Calculated properties

crystal  space group  system  theory  remark  result
the reaction Ni(CH2CHCH2)(Cp)* → Ni(CH2CHCH2)* + (Cp)* on Ni/Si-terminated NiSi(111) precovered with 1.9 (Cp) per nm²  -  1.54 nm² cell  harmonic transition-state theory on RPBE//rev-vdW-DF2  a lower path may have been missed; may be too fast, as any rise to the separated fragments isn't counted  base-10 logarithm of the forward reaction rate constant in s⁻¹ at 200 °C 8.5; base-10 logarithm of the forward reaction rate constant in s⁻¹ at 300 °C 9.6; base-10 logarithm of the forward reaction rate constant in s⁻¹ at 400 °C 10.3; log10 of the reactive uptake coefficient at 300 °C, excluding site blocking by the layer -7.9
F-43m InSb host with phosphorus incorporated at 3.12% of the antimony lattice positions (4.5×10²⁰ cm⁻³)  -  periodically arranged neutral impurities, cell dimensions from r2SCAN+rVV10 for the undoped crystal, no spin-orbit interaction  r2SCAN meta-GGA  the same calculation in HSE06 missed its lab check  computed shift in bandgap energy from the undoped to the doped crystal (host-like band edges) -0.068 eV
gas-phase ion-pair formation e⁻ + GaMe3(SMe2) → GaMe2(SMe2)⁺ + CH3⁻ + e⁻  -  -  CCSD(T)//ωB97X-D3(BJ)  not checked against measurements  Eth (thermochemical, 0 K) 8.21 eV
interstitial C near the SiO2/4H-SiC interfaces on both polar faces (model 3)  -  3.6 Å into the 4H-SiC from interface 2, the C face, (000-1), of 4H-SiC against SiO2, bonded to 1 C + 3 Si at charge +2, bonded to 1 C + 3 Si at charge -2, Fermi level at the VBM of 4H-SiC, against graphite  HSE06 hybrid DFT  one site in one model; includes a wider rearrangement of the stack; its depth differs with its charge; not checked against measurements  ΔEf, charge state -1 7.57 eV
bare iridium (111) substrate  -  band of the symmetric C-H stretch of CH3 bonded to Ir (one mode per cell) at the reacting site after the step Pt(MeCp)Me3 → Pt(MeCp)Me2* + Me*, cell area 1.0 nm²  r2SCAN+rVV10  such values missed their lab check in r2SCAN+rVV10; other bonds also changed, which the equation doesn't show; the product may have lower forms  harmonic vibrational wavenumber ν̃ 2985 1/cm; anharmonic vibrational frequency in the Morse approximation 2851 1/cm; ω_harm (D in place of H) 2134 1/cm
β-Si3N4(0001) with 6.0 Si-H and 6.0 NH per nm²  -  Cl atom (bonded to Hf; one of 4 alike) of intact adsorbed HfCl4, adsorbed at an areal density of 0.67/nm²  PBEsol ΔSCF on r2SCAN+rVV10 geometries  not checked against measurements  Cl 2p3/2 core-electron binding energy shift (ΔCEBE) relative to Cl bound to Hf in an isolated HfCl4 molecule -1.77 eV
hafnium nitride (HfN)  Fm-3m  dissolved Zr, rich limits from the elemental reference phases or the onset of spontaneous vacancy formation, neglecting secondary compound phases  optB86b-vdW on r2SCAN geometries  the same calculation in r2SCAN missed its lab check  Q (V_Hf mechanism, equilibrium, Hf-rich, from the most stable site) 6.43 eV; activation energy for Hf-vacancy-mediated diffusion at equilibrium under N-rich conditions, referenced to the most stable site 4.78 eV
cubic BN  -  pair made of C on the N site and C on the N site (CN–CN), charge -1, spin 1/2, about C2v symmetry, nucleus: N with 4 B at 1.55 to 1.58 Å, 2.56 Å from the atom with the most spin, mean of 4 alike  r2SCAN on HSE06 geometries  -  ¹⁴N nuclear quadrupole coupling constant -0.23 MHz; site spin magnetisation (Voronoi-cell integration) 0.012 electrons
tetragonal P4mm PbZr0.5Ti0.5O3(001) slab between two Ir-terminated IrAl(001) contacts held at the same potential  -  17 cation planes thick, ending in (Zr,Ti)O2, ordered alloy, CsCl-type IrAl strained to fit the film, abrupt single-domain model, at the interface that the polarization points toward  r2SCAN+rVV10  not checked against measurements; the electrode is strained by up to 5.7%  interfacial Ti–Al contact density (Ti in the film, Al in the electrode) 3.1 per nm²; shortest Ti(film)–Al(electrode) distance 3.37 Å; average Ti(film)–Al(electrode) contact distance 3.37 Å
fluorinated wurtzite ZnO(0001), with 5.6 bridging F per nm²  -  surface F atom (bonded to H and Zn; 0.7 Å above the adsorbate-free surface's top heavy atom; one of 2 alike) beside reacted acetic acid (split into C2H3O2 (on Zn) and H (on F)), adsorbed at an areal density of 0.92/nm²  r2SCAN ΔSCF on r2SCAN+rVV10 geometries  its lab check passed, but had no case like this; the slab has an unscreened polarization field; the slab's own field lowers the top's lines by roughly 0.2 eV against the substrate's; other products may be lower  F 1s BE (vs. E_vac of the adsorbate-free surface, one-point calibration to experiment) 690.73 eV
Ga on Si's site near the interface of amorphous SiO2 on amorphous InGaZnO4 (model 2)  -  layer: amorphous SiO2, distance from interface 1: 2.8 Å, bonded atoms: 4 O  HISS  one site in one model; shallow levels aren't counted; a charge that is stable in HSE06 wasn't tried in r2SCAN  stable charge state at the VBM of amorphous InGaZnO4 1 e; q at EF = E_CBM of amorphous InGaZnO4 -1 e
bare monoclinic ZrO2(-111)  -  Zr atom (bonded to 3 N, H and 5 C, and to O of the surface) of intact adsorbed ZrCp(NMe2)3, coverage 0.75 per nm²  HSE06 ΔSCF on r2SCAN+rVV10 geometries  not checked against measurements; less sure for a transition metal in a compound  shift in Zr 3d5/2 binding energy from Zr bonded to 3 N and 5 C in gas-phase ZrCp(NMe2)3 1.45 eV
Ni  Fm-3m  free-standing 0.69 nm thick (100) film, 4 atomic layers thick, [011] transport direction, T = 300 K  RPBE on rescaled PBEsol geometries  not checked against measurements  ballistic conductance normalised to width 14.6 G₀/nm; conductance per unit cross-section in the ballistic limit 1.59 ×10¹⁵ S/m²; ballistic conductance per unit area normalised by its bulk value 0.912; relative conductivity σ/σ_bulk (constant-τ approximation, same τ for both) 0.863; majority-spin fraction of the ballistic conductance 32 %
the reaction SiH3CH3* → SiH2CH3* + H* on Si-terminated NbSi2(10-12) precovered with 3.9 N(CH3)2 per nm²  -  1.53 nm² cell  RPBE//rev-vdW-DF2  an adsorbed state may be short-lived; the layer rearranges into a higher form than its reference, and a lower one may exist; the reactant is unbound in this method, so this means little  reaction barrier measured from the adsorbed reactant 0.90 eV
amorphous In-Ga-Zn oxide (In:Ga:Zn = 2:1:3)  -  In atom (bonded to 6 O; to 5 O without the defect; 3.19 Å from the defect) at interstitial H (charge +1; as a hydroxyl; nearest metals Zn at 2.4 Å, Zn at 2.5 Å, Zn at 2.6 Å, Ga at 2.9 Å and Zn at 3.2 Å)  LAK on r2SCAN geometries  such values missed their lab check, which had only other elements; a learned potential made the glass; includes a lasting rearrangement of the glass  QCC C_Q for In-115 250 MHz
Ca-doped polar orthorhombic (Pca2_1) ZrO2 with Ca on 3.12% of cation sites, compensating vacancies on 1.56% and uncompensated vacancies on 3.12% of the O sites  -  σ = 0, Zr31CaO61 SQS (one configuration), homogeneous P reversal through P4_2/nmc  r2SCAN+rVV10  -  volume per cation site (TS) 33.97 Å3; computed band-gap energy (at the transition state) 1.40 eV
the reaction RuCp2* → Ru(Cp)* + (Cp)* on Al-terminated RuAl(100) precovered with 16.1 H per nm²  -  1.61 nm² cell  harmonic transition-state theory on r2SCAN+rVV10//rev-vdW-DF2  the same calculation in rev-vdW-DF2 missed its lab check on clean surfaces' barriers; the saddle is mainly another motion than the bond's breaking; may be too fast, as any rise to the separated fragments isn't counted  base-10 logarithm of the forward reaction rate constant in s⁻¹ at 200 °C -4.0; base-10 logarithm of the forward reaction rate constant in s⁻¹ at 300 °C -1.2; base-10 logarithm of the forward reaction rate constant in s⁻¹ at 400 °C 0.8
reaction Co(acac)2* → Co(CH3C(O)CHC(CH2)O)(acac)* + H* on Co/Si-terminated CoSi(100) precovered with 2.6 N(CH3)2 per nm²  -  1.56 nm² cell, acac: acetylacetonate  RPBE//rev-vdW-DF2  -  ETS − E(gas-phase reactant) 3.18 eV; ETS(covered) − ETS(clean), both relative to the gas phase 2.55 eV
SnS-structured monolayer SiTe  -  lowest-energy structure from a 3×1 supercell search, polar-phase lattice, space group P1  r2SCAN+rVV10  not checked against measurements; only roughly relaxed, and may have returned to the polar or another known form  magnitude of the vacuum-level difference across it 0.18 V; thickness t between the top and bottom planes of atoms 4.56 Å
HfO2  Pca21  La on Hf's site next to Y on Hf's site, charge -1, spin 1/2, about C1 symmetry, nucleus: La with 8 O at 2.29 to 3.08 Å, part of the defect, 2.29 Å from the atom with the most spin  PBEsol on HSE06 geometries  this charge is never the stable one; the electron may be partly the host's own; the isotropic part lacks core polarization  A_iso(¹³⁹La) 97.6 MHz; lanthanum-139 axial hyperfine parameter b (with A∥ = a + 2b) 58.4 MHz
the reaction SiCH3* → CH3* + Si* on Al/Cu-terminated η2-CuAl(001) (axes b < c < a)  -  -  optB88-vdW//rev-vdW-DF2  the same calculation in rev-vdW-DF2 missed its lab check  reaction barrier measured from the adsorbed reactant 0.87 eV
the aqueous cleavage of the Hf-O bond of Hf(OH)3-OHf(OH)3 (a cluster model of HfO2) by water  -  1 further explicit water, in pure water, hydrolysis  ωB97M-V/C-PCM//B3LYP-D4  this method missed its lab check; the metal has fewer neighbors than in many solids, so may react far more easily than its film; the metal may hold too few waters; ωB97M-V's barriers on metals are below measured ones; forms with a further bridge, which can be much lower, were left out  Δ‡G at 25 °C (greatest increase from the reactants or any preceding local minimum) 67.1 kJ mol⁻¹; log10 of the pseudo-first-order Eyring rate constant per bond in s⁻¹ at 25 °C in pure water 1.0
ruthenium silicide (RuSi)  Pm-3m  Zn diffusing by the vacancy mechanism, Si-substitutional, in a pair with V_Si, rich limits at Δμi = 0 or zero vacancy formation energy, whichever is reached first, without other compounds  optB86b-vdW on r2SCAN geometries  the same calculation in r2SCAN missed its lab check; may not be converged with the cell's size; diffusion in real samples may be far faster  Q with thermal equilibrium vacancies (Ru-rich limit) 1.99 eV; Q with thermal equilibrium vacancies (Si-rich limit) 2.59 eV
Ti-doped Σ11 (332)[1-10] symmetric tilt grain boundary in fcc Al  -  A = 1.12 nm² per solute  RPBE  the same calculation in r2SCAN missed its lab check; may depend on the cell's size  segregation energy at the preferred site with respect to the substitutional position in bulk Al (negative = exothermic) -0.05 eV
amorphous In-Ga-Zn oxide (In:Ga:Zn = 1:1:4)  -  Zn atom (bonded to 4 O; 2.81 Å from the defect) at an O vacancy holding one H (charge +1; as H on metal; the missing O was bonded to 1 In and 2 Zn; nearest metals Zn at 1.7 Å, Zn at 1.7 Å, Zn at 2.8 Å, In at 3.0 Å and In at 3.3 Å)  HSE06 on r2SCAN geometries  such values missed their lab check; a learned potential made the glass; includes a lasting rearrangement of the glass  ⁶⁷Zn quadrupolar coupling constant C_Q -18.4 MHz
amorphous In-Ga-Zn oxide (In:Ga:Zn = 1:2:1)  -  O atom (neighbours Ga at 1.81 Å (which has 4 O), In at 2.01 Å (5 O), Zn at 2.48 Å (5 O)), defect-free, quenched sample 6  HSE06 ΔSCF on r2SCAN geometries  not checked against measurements; a learned potential made the glass  ΔEB(O 1s) with respect to the pristine-film O average -0.62 eV
SiClI2 adsorbed on Si-terminated Mo5Si3(110)  -  -  rev-vdW-DF2  -  nearest-neighbor distance from adsorbate Si to surface Si 2.54 Å; shortest adsorbate-to-substrate I–Mo bond distance 2.81 Å; adsorbate Cl–Si bond length 2.17 Å; adsorbate Si–I bond length 2.89 Å
clean (110)-oriented InSb surface  -  reaction H2O(g) → OH* + H* (dissociative adsorption; OH goes to the In atom and H to the Sb atom) at two bonded surface atoms (bare In and bare Sb), 1.80 nm² surface cell  r2SCAN+rVV10  not checked against measurements  adsorption energy before reaction (negative if bound) -0.76 eV; E_rxn (product vs. separated reactants) 0.38 eV
Ga-Zn-O in the amorphous phase (Ga:Zn at. ratio 5:1)  -  O atom (bonded to 3 Ga; 1.63 Å from the defect) at an O vacancy with two H 2.7 and 4.2 Å away (charge +2; as one H on metal and a hydroxyl; the missing O was bonded to 3 Ga; the metals nearest to the vacant site are Ga at 2.0 Å, Ga at 2.1 Å, Ga at 2.4 Å, Ga at 2.8 Å and Ga at 3.4 Å)  r2SCAN meta-GGA  such values missed their lab check; a learned potential made the glass  ¹⁷O quadrupole coupling constant (C_Q) 6.20 MHz; electric field gradient asymmetry parameter 0.54
amorphous oxide with a metal composition of In:Ga:Zn = 3:1:1  -  O atom (bonded to 1 In and 2 Ga at 1.87 to 2.16 Å), defect-free quenched configuration #8  HSE06 on r2SCAN geometries  such values missed their lab check; a learned potential made the glass  ¹⁷O quadrupole coupling constant (C_Q) 5.42 MHz
non-polar orthorhombic (Pbcn) ZrO2 with N on 3.12% of the anion sites and Cl on 3.12% of the anion sites  -  Zr32O60N2Cl2 cell at its equilibrium lattice parameters  r2SCAN+rVV10  not checked against measurements  relative energy (polar Pca2_1 phase = 0) 64.7 meV per formula unit
bare Rh(111)  -  band of the antisymmetric deformation of CH3 bonded to two Rh (mixed with the umbrella of CH3 bonded to two Rh; the higher in wavenumber of 2 such; one mode per cell) at the reacting site after the step AlMe3 → AlMe2* + Me*, 1.0 nm² cell  r2SCAN+rVV10  not checked against measurements; the product may have lower forms  per-cell infrared absorption intensity for light polarized normal to the surface 0.1 km/mol